Calculated properties

| compound | space group | functional | remark | ΔE relative to P63mc [meV atom⁻¹] |
|---|---|---|---|---|
| BaPdO3 | P63/mmc | WC | doubtful: it includes the strain energy of another functional's geometry | 15.24 |
| SiC | P42/mnm | RPA@r2SCAN | - | 95.85 |